An ordered monolayer of the thiol C18H38S (R-SH → RS* + ½ H2, R = octadecyl) on bare Ni(111) (4.81 molecules per nm², 1 per cell) was studied in BEEF-vdW on rev-vdW-DF2 geometries (remark: not checked against measurements; uncertain by about 0.2 μB), where its change in the ferromagnetic slab's spin moment on coating equals -0.4 μB per molecule.
Within r2SCAN+rVV10 on rev-vdW-DF2 geometries, an ordered monolayer of the alkyne C20H38 (R-C≡CH → RCC* + ½ H2, R = octadecyl) on adsorbate-free Co(0001) surface (molecular coverage 4.76 nm⁻², 1 per periodic cell) (remark: not checked against measurements; uncertain by about 0.2 μB) is found to have a change in the ferromagnetic slab's spin moment on coating of -0.3 μB per molecule.